HSE predicts that tetragonal NiSn$_{4}$ (P4/nbm) has an electronic density of states near the Fermi level (within about 0.2 eV) of 0.436 states/eV per atom.

GGA-PBEsol gives the (11-20) surface of TaNb2VN4 (P-6m2) (7.2 Å film) an electronic density of states near the Fermi level (within about 0.2 eV) of 0.471 states/eV per atom and a degree of spin polarisation around E$_{F}$ of 1.71 %.

r²SCAN predicts that orthorhombic MoPt$_{2}$(100) surface (Immm) (d$_{slab}$ = 9.6 Å) has an electronic density of states near the Fermi level (within about 0.2 eV) of 0.587 states/eV per atom.

HSE predicts that tetragonal Hf$_{2}$CoGe$_{2}$(100) surface (P4/mbm) (d$_{slab}$ = 6.2 Å) has an electronic density of states near the Fermi level (within about 0.2 eV) of 0.782 states/eV per atom.

GGA-PBEsol gives a thin film exposing the (0001) face of HfTa$_{2}$Nb$_{2}$ (with a thickness of about 10 Å, orientation given in the ordered crystal's own axes) an electronic density of states near the Fermi level (within about 0.2 eV) of 1.429 states/eV per atom.

BEEF-vdW gives orthorhombic NiB (Pnma) an electronic density of states near the Fermi level (within about 0.2 eV) of 0.397 states/eV per atom.

vdW-DF3-opt2 gives orthorhombic Ga$_{5}$Ge(100) surface (Cmmm) (d$_{slab}$ = 11.7 Å) (remark: doubtful) an electronic density of states near the Fermi level (within about 0.2 eV) of 0.419 states/eV per atom.

SG4 predicts that the (10-11) surface of PdAu2 (R-3m) (3.7 Å film) has an electronic density of states near the Fermi level (within about 0.2 eV) of 0.711 states/eV per atom.

HSE predicts that the (101) surface of Ta5Mo2 (I4/mmm) (9.6 Å film) has an electronic density of states near the Fermi level (within about 0.2 eV) of 0.605 states/eV per atom.

OFR2 predicts that tetragonal Ti$_{4}$RuPd (P4/mmm) has an electronic density of states near the Fermi level (within about 0.2 eV) of 0.694 states/eV per atom.

vdW-DF-cx predicts that a thin film exposing the (110) face of MoIr (around 10 Å thick, {100} surface in the parent cubic setting, substitutional Rh on the outermost Ir sites) has an electronic density of states near the Fermi level (within about 0.2 eV) of 1.012 states/eV per atom.

HSE03+SOC predicts that trigonal Zr$_{2}$Ni$_{4}$GaSb(10$\bar{1}$0) surface (P$\bar{3}$m1) (d$_{slab}$ = 3.6 Å) has an electronic density of states near the Fermi level (within about 0.2 eV) of 0.632 states/eV per atom.

r²SCAN predicts that a thin film exposing the (10$\bar{1}$0) face of CuSe$_{2}$ (t ≈ 10 Å, outermost Se atoms replaced with Te) has an electronic density of states near the Fermi level (within about 0.2 eV) of 0.485 states/eV per atom.

HSE gives monoclinic Co$_{3}$PtPd$_{2}$(100) surface (C2/m) (d$_{slab}$ = 10.9 Å) an electronic density of states near the Fermi level (within about 0.2 eV) of 0.387 states/eV per atom, a degree of spin polarisation around E$_{F}$ of -31.99 % and a largest local magnetic moment (spin contribution) of 2.410 μB.

HSE gives tetragonal LaSb$_{2}$(100) surface (P4/nmm) (d$_{slab}$ = 13.6 Å) an electronic density of states near the Fermi level (within about 0.2 eV) of 0.344 states/eV per atom.

r²SCAN+D3(BJ)+SOC predicts that monoclinic Au$_{5}$In (P2/m) has an electronic density of states near the Fermi level (within about 0.2 eV) of 0.299 states/eV per atom.